Computed values

According to revPBE, Fe6SnPb2Si3 (P3m1, #156) has a density of states within about 0.4 eV of the Fermi level of 0.953 states/eV per atom, a spin polarisation near the Fermi level of -51.42 % and a largest spin moment on one atom of 1.300 μB.
According to HSE, ScGaAl2N4 (Pm) (+5.4% shear strain between [001] and [010]) has a calculated smallest direct gap of 4.445 eV.
According to GGA-PBE, InGa2N3 (R3, #146) (+2.4% biaxial strain in the (0001) plane) has a lattice constant a of 5.925 Å, a lattice constant c of 16.09 Å, a density of 6.032 g/cm³, a mean distance to the nearest neighbour of 2.018 Å, a shortest distance from Ga to its first shell of neighbours of 1.965 Å and a longest distance from Ga to its first shell of neighbours of 2.079 Å.
At the GGA-PBEsol level, Cs4SnTeS3 (Imm2, #44) (Cm order with 33% unlike pairs) shows a mean electron mass of 0.64 electron masses.
According to GGA-PBE, magnesium oxide (+3% biaxial strain in the (001) plane, other dimensions held) has a mean electron mass of 0.32 electron masses.
According to HSE, InGaAlP3 (P3m1, #156) (on the lattice of InGaAlAs3) has a calculated smallest direct gap of 1.468 eV.
According to GGA-PBE, an ultrathin sheet of CoNiO4 (-1% uniaxial strain along a shortest lattice vector) has a net moment of 0.17 μB per atom.
At the DFT-LDA level, HfZrNbN3 (Imm2, #44) (+2% uniaxial strain along [100]) shows a density of states within about 0.2 eV of the Fermi level of 0.318 states/eV per atom.
According to GGA-PBE, NaYPd10 (P6/mmm, #191) (+0.8% uniaxial strain along [0001]) has a density of states within about 0.4 eV of the Fermi level of 0.818 states/eV per atom.
At the GGA-PBE level, KLuHf2O6 (Pmm2) (remark: doubtful: it includes the strain energy of another functional's geometry) shows an energy of formation of -3.22 eV per atom.
According to MEAM (force field), MnFe2Co2 (Imm2, #44) (-1% uniaxial strain along [100]) has a volume of 11.7 Å³ per atom.
According to GGA-PBE, ScBN2 (R3m, #160) has a volume of 10.1 Å³ per atom.
At the GGA-PBE level, Pr3NiGe2 (Pnma, #62) shows a volume of 25.2 Å³ per atom.
According to PET-OMAD-S (machine-learned potential), InGaAl2P4 (P-42m, #111) (-2.4% uniaxial strain along [001]) has a volume of 21.4 Å³ per atom.
At the MACE-MPA-0 (machine-learned potential) level, CdSnSeTe (R3m) shows a bulk modulus of 39 GPa.
Experimentally, Au (Fm-3m) has a C44 of 41.5 GPa (fcc, single crystal, 298 K), a Poisson's ratio of 0.44 (fcc), a longitudinal speed of sound of 3240 m/s (293 K, hard drawn), a transverse speed of sound of 1200 m/s (293 K, hard drawn) and a Debye temperature of 170 K (fcc, 298 K). According to revPBE, gold has an elastic constant C44 of 36.42 GPa, a Poisson's ratio (Hill average) of 0.418, a longitudinal speed of sound in a polycrystal of 2.994 km/s, a transverse speed of sound in a polycrystal of 1.123 km/s and an elastic Debye temperature of 143.2 K.
At the GGA-PBE level, MgZn5O6 (P-3m1, #164) (-2% uniaxial strain along [11-20]) shows a volume of 10.0 Å³ per atom.
According to HSE06@PBE, In3GaP2As2 (Cm, #8) (+0.5% uniaxial strain along [010]) has a calculated smallest direct gap of 0.853 eV.
At the MACE-MPA-0 (machine-learned potential) level, Cd6S5Te (P3m1, #156) (-0.75% biaxial strain in the (0001) plane) shows an energy relative to the unstrained cell of 0.756 meV/atom and a mean in-plane stress, positive in tension of -0.583 GPa.
According to GGA-PBE, La2YLuO6 (P3m1, #156) (+1.5% uniaxial strain along [11-20]) has a lattice constant a of 3.774 Å, a lattice constant c of 11.93 Å, a density of 7.102 g/cm³, a mean distance to the nearest neighbour of 2.321 Å, a shortest distance from La to its first shell of neighbours of 2.304 Å and a longest distance from La to its first shell of neighbours of 2.763 Å.
At the AM05 level, Cu2InAl3 (Fmm2, #42) (+0.75% shear strain between [001] and [010]) shows a density of states within about 0.2 eV of the Fermi level of 0.341 states/eV per atom, an energy relative to the unstrained cell of 0.098 meV/atom and a shear stress of 0.319 GPa.
According to SevenNet-0 (machine-learned potential), Ba2CeZrO6 (P4/mmm) has a volume of 16.6 Å³ per atom.
At the DFT-LDA level, Au2CuSn3 (Cm, #8) (-1% biaxial strain in the (010) plane) (remark: doubtful) shows a density of states within about 0.4 eV of the Fermi level of 0.371 states/eV per atom.
At the GFN1-xTB (tight binding) level, PbGeSi14 (P-42m, #111) (+1.6% uniaxial strain along [001]) shows an energy relative to the unstrained cell of 1.447 meV/atom and a uniaxial stress, positive in tension of 1.265 GPa.